Calculated properties

(001) Cu6NiPt5 surface in Immm, 17.1 Å film
functional: PET-OMat-S (machine-learned potential)
surface energy σ: 1.71 J m⁻²

(11-20) As3Cd4Na surface in R-3m, 11.1 Å film
functional: PET-OMAD-S (machine-learned potential)
surface energy σ: 0.50 J m⁻²

(001) Pd8Ti surface in I4/mmm, 7.7 Å film
functional: BLYP
remark: doubtful: it includes the strain energy of another functional's geometry
surface energy σ: 1.13 J m⁻²

(110) CoCuTi2 surface in P4mm, 8.6 Å film
functional: r2SCAN+rVV10
remark: doubtful: it includes the strain energy of another functional's geometry
surface energy σ: 2.22 J m⁻²